DFT results

CuAl2-type Ta2Ni in I4/mcm, on the lattice of Ta2Si by rMS-RPBEl => N(E) within ~0.2 eV of E_F 1.058 states/eV per atom
hexagonal In2CuAuO4 in #187, under an applied pressure of 4 GPa by HSE => calculated minimum direct band gap 2.689 eV